| formula | case | theory | remark | result |
|---|---|---|---|---|
| C dangling bond (backed by three Si) with added SH near the interface of Al2O3 on 4H-SiC(0001) | 1.1 Å into the 4H-SiC from its (000-1) carbon-face interface with Al2O3 (interface 2) | TASK | one site in one model; a lower structure may be missing; the passivant also bonds to other atoms; the passivant doesn't stay bonded at the defect; the defect moves or rebonds away from this site; a nearby site is lower; a lower state of another sort isn't counted; its depth differs with its charge; the same calculation in HSE06 missed its lab check | trap energy ET − EV for the 0/-1 transition, with EV of 4H-SiC 2.55 eV |
| amorphous In-Ga oxide (In:Ga = 1:5) | Ga atom (bonded to 4 O; 3.35 Å from the defect) at interstitial H (charge -1; as a hydroxyl; nearest metals Ga at 2.6 Å, In at 2.7 Å, Ga at 2.8 Å, Ga at 2.9 Å and Ga at 3.2 Å) | r2SCAN | such values missed their lab check; a learned potential made the glass; metals trap two of the electrons, and in HSE06 such forms are almost never as stable as charge +1; includes a lasting rearrangement of the glass; the sign means little, as η is near 1 | ⁷¹Ga NMR quadrupolar coupling parameter C_Q 15.2 MHz; asymmetry parameter of the nuclear quadrupole interaction 0.96 |